compound; system; theory; highest harmonic wavenumber [cm-1]
aqueous [MoCl4(H2O)2]; distorted octahedral, triplet; B3LYP-D4/C-PCM with no outer waters; 3795
aqueous [Ni(C3H4N2)2(H2O)4]²⁺; "octahedral, triplet, ligand bound by 2 ring N, protonated at ring N ×2; ligand, in any protonation state: pyrazole"; B3LYP-D4/C-PCM with no outer waters; 3826
[Zn(C3H5NO2S)(H2O)2]⁰(aq); "distorted trigonal bipyramidal, singlet, ligand bound by 1 amine N, 1 carboxyl O and 1 thiol S; ligand, in any protonation state: L-cysteinate"; B3LYP-D4/C-PCM with no outer waters; 3823
aqueous [Cu(C2H3O2)(OH)]⁻ ion; "linear, singlet, ligand bound by 1 carboxyl O; ligand, in any protonation state: acetate"; B3LYP-D4/C-PCM with no outer waters; 3799
aqueous [Cr(OH)4(H2O)2]⁻; octahedral, quartet; B3LYP-D4/C-PCM with no outer waters; 3825
[SnF4(H2O)2]⁰(aq); octahedral, S = 0; B3LYP-D4/C-PCM with no outer waters; 3770
aqueous [Ge(C2O4)(OH)3(H2O)]⁻ ion; "distorted octahedral, singlet, ligand bound by 2 carboxyl O; ligand, in any protonation state: oxalate"; B3LYP-D4/C-PCM with no outer waters; 3822
aqueous [Fe(C2H4NO2)2(H2O)2]⁺; "octahedral, sextet, ligand bound by 2 amine N and 2 carboxyl O; ligand, in any protonation state: glycinate"; B3LYP-D4/C-PCM with no outer waters; 3808